DFT results

Compound & Case & Method & Remark & Result \\
\hline
amorphous In-Zn oxide (In:Zn = 1:3) & Zn atom (bonded to 4 O; 3.57 Å from the defect) at an O vacancy holding one H (charge -1; as H on metal; the missing O was bonded to 1 In and 3 Zn; nearest metals Zn at 1.5 Å, Zn at 1.8 Å, In at 2.0 Å, Zn at 2.5 Å and Zn at 3.1 Å) & HSE06 on r2SCAN geometries & such values missed their lab check; a learned potential made the glass; it may ionize in a larger cell; metals trap two of the electrons, and in HSE06 such forms are almost never as stable as charge +1 & quadrupole coupling C_Q of ⁶⁷Zn 15.7 MHz \\
a-In–Ga–Zn–O with cation ratio In:Ga:Zn = 2:1:1 & Zn atom (bonded to 4 O; 2.73 Å from the defect) at interstitial H (charge -1; as a hydroxyl; nearest metals Ga at 2.4 Å, Zn at 2.5 Å, In at 2.6 Å, Zn at 2.7 Å and Ga at 3.1 Å) & LAK on r2SCAN geometries & such values missed their lab check; a learned potential made the glass; metals trap two of the electrons, and in HSE06 such forms are almost never as stable as charge +1; includes a lasting rearrangement of the glass & quadrupole coupling C_Q of ⁶⁷Zn -11.5 MHz \\
amorphous In-Zn-O with In:Zn = 1:5 & Zn atom (bonded to 4 O; 2.89 Å from the defect) at interstitial H (charge +1; as a hydroxyl; nearest metals Zn at 2.3 Å, Zn at 2.4 Å, Zn at 2.4 Å, Zn at 2.5 Å and Zn at 2.9 Å) & r2SCAN & such values missed their lab check; a learned potential made the glass; includes a lasting rearrangement of the glass & quadrupole coupling C_Q of ⁶⁷Zn -14.6 MHz; field-gradient asymmetry η 0.53 \\
amorphous form of InGaZnO$_4$ & Zn atom (with a share of the trapped electrons; neighbours O at 1.93, 1.99 and 2.12 Å; nearest metal In at 2.69 Å; 2.92 Å from the defect) at interstitial H (charge -1; as a hydroxyl; nearest metals Ga at 2.5 Å, In at 2.6 Å, Zn at 2.8 Å, Zn at 2.9 Å and In at 3.1 Å) & r2SCAN & such values missed their lab check; a learned potential made the glass; it may ionize in a larger cell; metals trap two of the electrons, and in HSE06 such forms are almost never as stable as charge +1 & quadrupole coupling C_Q of ⁶⁷Zn 32.9 MHz; field-gradient asymmetry η 0.63 \\
amorphous Ga-Zn-O with Ga:Zn = 1:2 & Zn atom (bonded to 3 O and 1 H; to 4 O without the defect; 1.72 Å from the defect) at interstitial H (charge -1; as H on metal; nearest metals Zn at 1.7 Å, Zn at 1.7 Å, Zn at 2.8 Å, Ga at 2.8 Å and Zn at 3.1 Å) & r2SCAN & such values missed their lab check; a learned potential made the glass; usually not the lowest form at this charge; the sign means little, as η is near 1 & quadrupole coupling C_Q of ⁶⁷Zn -18.4 MHz; field-gradient asymmetry η 0.93 \\
a-In–Ga–Zn–O with cation ratio In:Ga:Zn = 1:1:2 & Zn atom (with a share of the trapped electrons; neighbours O at 1.94, 2.02 and 2.17 Å; nearest metal In at 2.63 Å; 2.33 Å from the defect) at interstitial H (charge -1; as a hydroxyl; nearest metals Zn at 2.3 Å, Zn at 2.4 Å, In at 2.5 Å, Zn at 2.8 Å and Zn at 3.1 Å) & HSE06 on r2SCAN geometries & such values missed their lab check; a learned potential made the glass; metals trap two of the electrons, and in HSE06 such forms are almost never as stable as charge +1 & quadrupole coupling C_Q of ⁶⁷Zn 23.1 MHz; field-gradient asymmetry η 0.38 \\
amorphous In-Ga-Zn oxide (In:Ga:Zn = 1:3:6) & Zn atom (bonded to 5 O at 1.98 to 2.35 Å), defect-free, quenched sample 3 & HSE06 on r2SCAN geometries & such values missed their lab check; a learned potential made the glass & quadrupole coupling C_Q of ⁶⁷Zn 29.5 MHz \\
amorphous In-Ga-Zn oxide (In:Ga:Zn = 3:1:1) & Zn atom (neighbours O at 1.97, 2.03, 2.07 and 2.19 Å; H at 1.86 Å; nearest metal Zn at 2.96 Å; 1.79 Å from the defect) at an O vacancy holding one H (charge +1; as H on metal; the missing O was bonded to 2 In and 2 Zn; nearest metals Zn at 1.8 Å, In at 2.2 Å, Zn at 2.6 Å, In at 3.1 Å and Ga at 3.1 Å) & LAK on r2SCAN geometries & such values missed their lab check; a learned potential made the glass & quadrupole coupling C_Q of ⁶⁷Zn 16.9 MHz; field-gradient asymmetry η 0.70 \\